DFT results

* TiRuAl2 [F-43m]: LDA (remark: without LO-TO splitting) maximum zone-center phonon frequency (no LO-TO splitting) 385 1/cm
* LaY3 [P-6m2]: HSE06 (remark: without LO-TO splitting) maximum zone-center phonon frequency (no LO-TO splitting) 145 1/cm
* KAuTe [F-43m]: GGA-PBEsol (remark: without LO-TO splitting) maximum zone-center phonon frequency (no LO-TO splitting) 170 1/cm
* Sr2HfPtO6 [C2/m]: SevenNet-l3i5 (machine-learned potential) (remark: without LO-TO splitting) maximum zone-center phonon frequency (no LO-TO splitting) 799 1/cm
* Rb2ScInI4Br2 [P-1]: r²SCAN (remark: without LO-TO splitting) maximum zone-center phonon frequency (no LO-TO splitting) 238 1/cm
* TiNbAs [P4/nmm]: GGA-PBEsol (remark: without LO-TO splitting) maximum zone-center phonon frequency (no LO-TO splitting) 310 1/cm
* Z-phase TaCrN [P4/nmm], +1.5% biaxial strain in the (001) plane, other dimensions held: MACE-MPA-0 (machine-learned potential) (remark: without LO-TO splitting) maximum zone-center phonon frequency (no LO-TO splitting) 396 1/cm
* PbSi4C [Imm2], -2.4% uniaxial strain parallel to [010]: HSE06 (remark: without LO-TO splitting) maximum zone-center phonon frequency (no LO-TO splitting) 660 1/cm